First-principles data

At the r2SCAN on r2SCAN+rVV10 geometries level, a surface Ni atom (bonded to 6 Al and 4 Ni, and to Al of the adsorbate; 0.2 Å below the adsorbate-free surface's top heavy atom) beside intact adsorbed AlMe2(OiPr) on bare, unpassivated (110) NiAl (adsorption density 1.08 nm⁻²) shows a net Bader charge of the nickel atom in the ground state of -2.15 e and a net Bader charge of the core-ionized nickel atom, core-hole charge included of -1.37 e. According to r2SCAN on r2SCAN+rVV10 geometries, a surface Ni atom (bonded to 4 Si, and to 2 C of the adsorbate; 0.3 Å above the adsorbate-free surface's top heavy atom) beside intact adsorbed thiophene on clean NiSi(010) (Pnma setting, b the shortest axis) (adsorption density 0.89 nm⁻²) (remark: the thin slab distorts; the surface is metastable, as it has a lower form) has a net Bader charge of the nickel atom in the ground state of -0.28 e and a net Bader charge of the core-ionized nickel atom, core-hole charge included of 0.03 e.